Compound & System & Theory & Remark & Result \\
\hline
dissociation of adsorbed SiH$_2$OCH$_3$ into adsorbed CH$_3$O and SiH$_2$ on Si-terminated ZrSi$_2$(021) (lattice parameters c < a < b) & - & harmonic transition-state theory on optB88-vdW//rev-vdW-DF2 & the same calculation in rev-vdW-DF2 missed its lab check on barriers & 200 °C forward rate constant, log10(k/s⁻¹) 4.3; 300 °C forward rate constant, log10(k/s⁻¹) 5.7; 400 °C forward rate constant, log10(k/s⁻¹) 6.8; log10(k$_{rev}$/s⁻¹) at 300 °C, per site at unit coverages 2.8 \\
non-crystalline In–Ga–Zn oxide with [In]:[Ga]:[Zn] = 3:1:2 & O atom (bonded to 1 Ga and 3 Zn at 1.88 to 2.10 Å), pristine structure from quench run 4 & r2SCAN with semicore states & such values missed their lab check; a learned potential made the glass; the sign means little, as η is near 1 & ¹⁷O quadrupole coupling C_Q (eQV_zz/h) 3.18 MHz \\
glassy phosphosilicate network of composition Si$_{32}$P$_4$O$_{74}$ with 0.125 P atoms per Si & one N2 molecule, bottleneck geometry for a single cell: centre to nearest atom of the empty glass 2.09 Å, ring composition 11 Si, 1 P and 12 O, shortest guest–glass separation N···O 2.52 Å & transition-state theory on r2SCAN+rVV10 & not checked against measurements; the glass is a bond-switching model; uncertain by an order of magnitude or more; a real film may be far more permeable & log10 permeability coefficient (mol m⁻¹ s⁻¹ Pa⁻¹) for that cell at 25 °C, dilute gas -29.4; log10 permeability coefficient (mol m⁻¹ s⁻¹ Pa⁻¹) for that cell at 200 °C, dilute gas -24.1; log10 permeability coefficient (mol m⁻¹ s⁻¹ Pa⁻¹) for that cell at 400 °C, dilute gas -21.3; log10 permeability coefficient (mol m⁻¹ s⁻¹ Pa⁻¹) for that cell at 900 °C, dilute gas -18.4 \\
InGaZnO$_4$ (amorphous, low density, 4.75 g/cm³) & Ga atom (bonded to 4 O at 1.80 to 1.90 Å), pristine structure from quench run 2 & r2SCAN with semicore states & such values missed their lab check; a learned potential made the glass & gallium-71 quadrupolar coupling C_Q 22.0 MHz \\
dissociation of adsorbed Al(CH$_3$)ClF into Al(CH$_3$)Cl* and F* on Al-terminated RuAl(100) & - & harmonic transition-state theory on rev-vdW-DF2 & this method missed its lab check on barriers & 200 °C forward rate constant, log10(k/s⁻¹) 2.9; 300 °C forward rate constant, log10(k/s⁻¹) 4.7; 400 °C forward rate constant, log10(k/s⁻¹) 6.0; log10(k$_{rev}$/s⁻¹) at 300 °C, per site at unit coverages 10.2; log10 of the reactive uptake coefficient per gas-surface collision at T = 300 °C 0.0 \\
gas-phase reaction HF + cyclo[OSiH2OSiH2] → HOSiH2OSiH2F & second reactant: a molecular model of a siloxane ring of two Si; surface modeled: silica & ωB97M-V//ωB97X-D3(BJ) & - & Eckart κ(T) for the highest transition state at T = 100 °C 1.5; Eckart κ(T) for the highest transition state at T = 200 °C 1.3; Eckart κ(T) for the highest transition state at T = 300 °C 1.2; Eckart κ(T) for the highest transition state at T = 400 °C 1.1 \\
β-phase Si$_3$N$_4$ (0001) surface with areal densities of 6.0 NH$_2$/nm² and 6.0 NH/nm² & band of the antisymmetric N-H stretch of weakly hydrogen-bonded NH2 bonded to Si (2 modes per cell) at the reacting site before the step N-H* + SiMe2(NMe2)2 → N-SiMe2(NMe2)* + HNMe2, cell covering 1.5 square nanometres & PBEsol & - & average length of the stretching bonds 1.023 Å \\
non-crystalline In–Ga–Zn oxide with [In]:[Ga]:[Zn] = 4:1:1 & O atom (bonded to 3 In at 2.05 to 2.15 Å), pristine structure from quench run 2 & LAK on r2SCAN geometries & such values missed their lab check; a learned potential made the glass & ¹⁷O quadrupole coupling C_Q (eQV_zz/h) 4.63 MHz \\